Simulation summary

## Hf2SnPbO6 [#123], pressure: 3 GPa
PBE results
atomic volume: 13.8 Å^3/atom